First-principles data

Crystal, System, Functional, TS Mo···Cl distance (bond cleavage) [Å], "Imaginary frequency of the transition state (magnitude, rigid slab) [cm-1]", net adsorbate charge at the transition state from Bader analysis [e], ΔZPE‡ (forward) [eV]
MoOCl3(ads) → MoOCl2(ads) + Cl(ads) on Mo(110) at a B precoverage of 23.2 nm⁻², in-plane cell area 1.12 nm², rev-vdW-DF2, 2.53, 46, -1.45, -0.02